Computed values

We ran r²SCAN0 on monoclinic AlGa₂InO₆ (space group Cm) (uniaxially strained by +3.6% along [100], zero transverse strain) and found that its calculated electronic band gap is 4.64 eV.
When cotunnite-type O₂Zr (space group Pnma) is calculated with rigid-ion Morse (force field), the energy relative to the fluorite phase is 179.1 meV per atom.
We ran PBE on orthorhombic NiSiTi (under biaxial strain of +1% in the (001) plane) and found that its density of electronic states g(E) within roughly 0.4 eV on either side of the Fermi level is 0.580 states/eV per atom, its strain energy Es is 2.368 meV per atom and its mean in-plane stress σ∥ (positive = tensile) is 3.058 GPa.
When RuCoNi2Si8 (space group P4mm) is calculated with PBEsol, the calculated electronic band gap is 0.00 eV.